Calculated properties

Compound, Case, Theory, r(Ge–Ge_leaving) [Å], Ge-F bond length (entering group) [Å], Angle of the new bond relative to the bond to the leaving group [deg]
first intermediate in the aqueous oxidation of the Ge-Ge bond of Ge(OH)3-GeH3 (a cluster model of germanium) by peracetic acid with HF, "3 further explicit waters, etchant at 1 mol/L, its parts already together, multistep oxidation; at this point: adduct", B3LYP-D4/C-PCM, 2.438, 1.888, 95